- Al2CaBa2As4 (space group #12), oxygen on the arsenic site, site 4i at 0.47 0 0.25, in the growth that favours it most: r²SCAN+rVV10 with HSE06 band edges E_f(q = +1, EF = E_VBM) 0.70 eV, E_f(q = 0, EF = E_VBM) 1.52 eV
- sulvanite-type VCu3Se4(111) surface, terminated by V over 3 Se, from the bulk band edges: HSE06 hybrid DFT IP 4.47 eV
- Co5Si(010) surface (space group #59), terminated by 2 Co over 2 Co: r2SCAN meta-GGA electron work function 4.59 eV
- TiIn2O5 (space group #62), fluorine on the oxygen site, site 4c at 0.37 0.25 0.15: r²SCAN with HSE06 band edges (0/+1) defect level above the top of the valence band 3.68 eV, (0/+1) defect level below the bottom of the conduction band 0.01 eV
- BaSe2O5(010) surface (space group #14), terminated by O over Ba, from the bulk band edges: HSE06 hybrid DFT conduction band minimum below the vacuum level 2.05 eV
- V2CaO4(001) surface (space group #14), terminated by Ca over O: r²SCAN+U μ_loc (topmost V atoms) 1.46 Bohr magnetons
- ScCo (space group Pm-3m), (100) surface, ending in Sc over Co: r2SCAN meta-GGA electron work function 3.31 eV
- CoSbS (space group #61), arsenic on the sulfur site, in the growth that favours it most: r²SCAN with HSE06 band edges defect formation energy E^f for a mid-gap Fermi level 0.61 eV
- Mg2SrSb2 (space group #164), strontium antisite on the magnesium site, in the growth that favours it most: r²SCAN+rVV10 with HSE06 band edges E_f(q = 0, EF = E_VBM) 0.95 eV
- CsBC3ClF9 (space group #198), neutral missing chlorine atom, Cl-rich: r2SCAN meta-GGA defect formation enthalpy ΔHf 3.56 eV
- CrB-type MnB, dilute strontium on the manganese site: r2SCAN meta-GGA (remark: with a chemical potential of -0.82 eV for the replaced atom) ΔH_sol (elemental solute reference) 7.42 eV
- ordered Ga0.75Al0.25N (space group #6), carbon on the nitrogen site, site 1a at 0.88 0 0.67: r²SCAN with HSE06 band edges unpaired electron number in the q = +1 state 2, unpaired electron number in the q = 0 state 1, unpaired electron number in the q = -1 state 0.00